Calculated properties

| Formula | Space group | Theory | Result |
|---|---|---|---|
| monoclinic Cs1 Pa3 Rb2 S8 | Cm | r2SCAN+rVV10 | mean Bader basin volume (Cs) 40.6 Å³; mean Bader basin volume (Rb) 29.8 Å³; mean Bader basin volume (Pa) 20.1 Å³; mean Bader basin volume (S) 35.7 Å³ |
| trigonal Bi1 Ca1 Cs1 I6 | P312 | r2SCAN+rVV10 | mean Bader basin volume (Cs) 41.6 Å³; mean Bader basin volume (Ca) 14.7 Å³; mean Bader basin volume (Bi) 24.7 Å³; mean Bader basin volume (I) 56.4 Å³ |
| orthorhombic Bi2 Cs2 Mn1 S5 | Pnma | r2SCAN+rVV10 | mean Bader basin volume (Cs) 37.9 Å³; mean Bader basin volume (Bi) 22.5 Å³; mean Bader basin volume (Mn) 13.6 Å³; mean Bader basin volume (S) 32.3 Å³ |
| Fe3SnGe2 | P6/mmm | DFT-r2SCAN | mean Bader basin volume (Fe) 11.9 Å³; mean Bader basin volume (Sn) 22.7 Å³; mean Bader basin volume (Ge) 17.8 Å³ |
| ZrTa5Mo6 | Immm | DFT-r2SCAN | mean Bader basin volume (Zr) 13.6 Å³; mean Bader basin volume (Ta) 15.9 Å³; mean Bader basin volume (Mo) 18.3 Å³ |
| monoclinic U3F12·H2O | Cm | r2SCAN+U | mean Bader basin volume (U) 15.4 Å³; mean Bader basin volume (O) 17.5 Å³; mean Bader basin volume (H) 1.9 Å³; mean Bader basin volume (F) 14.2 Å³ |
| orthorhombic Ca3 Ge4 Rh4 | Immm | DFT-r2SCAN | mean Bader basin volume (Ca) 13.6 Å³; mean Bader basin volume (Rh) 23.0 Å³; mean Bader basin volume (Ge) 20.4 Å³ |
| orthorhombic Co5 Hf6 Ru1 | Immm | DFT-r2SCAN | mean Bader basin volume (Hf) 13.9 Å³; mean Bader basin volume (Co) 17.6 Å³; mean Bader basin volume (Ru) 22.1 Å³ |
| orthorhombic Gd3 Tl5 | Cmcm | DFT-r2SCAN | mean Bader basin volume (Gd) 20.7 Å³; mean Bader basin volume (Tl) 31.1 Å³ |
| monoclinic Al1 Mg3 Pd6 | P2_1/m | DFT-r2SCAN | mean Bader basin volume (Mg) 5.4 Å³; mean Bader basin volume (Pd) 21.5 Å³; mean Bader basin volume (Al) 6.6 Å³ |
| triclinic C6H6N10O8 | P-1 | r2SCAN+rVV10 | mean Bader basin volume (C) 7.1 Å³; mean Bader basin volume (H) 2.9 Å³; mean Bader basin volume (O) 15.3 Å³; mean Bader basin volume (N) 10.8 Å³ |
| Rb2NaCrI6 | C2/m | r2SCAN+U+rVV10 | mean Bader basin volume (Rb) 30.6 Å³; mean Bader basin volume (Na) 9.5 Å³; mean Bader basin volume (Cr) 11.9 Å³; mean Bader basin volume (I) 50.2 Å³ |
| CsGaGeO4 | P63 | DFT-r2SCAN | mean Bader basin volume (Cs) 33.4 Å³; mean Bader basin volume (Ga) 8.8 Å³; mean Bader basin volume (Ge) 7.8 Å³; mean Bader basin volume (O) 17.2 Å³ |
| tetragonal Cu1 Mg2 Pt3 Si4 | P-4m2 | DFT-r2SCAN | mean Bader basin volume (Mg) 6.3 Å³; mean Bader basin volume (Pt) 27.0 Å³; mean Bader basin volume (Cu) 13.0 Å³; mean Bader basin volume (Si) 13.0 Å³ |
| orthorhombic B4 Fe2 Mn1 | Immm | DFT-r2SCAN | mean Bader basin volume (Mn) 8.1 Å³; mean Bader basin volume (Fe) 9.0 Å³; mean Bader basin volume (B) 7.3 Å³ |
| monoclinic Au1 S6 Ta2 | C2/m | r2SCAN+rVV10 | mean Bader basin volume (Au) 19.8 Å³; mean Bader basin volume (Ta) 11.8 Å³; mean Bader basin volume (S) 22.6 Å³ |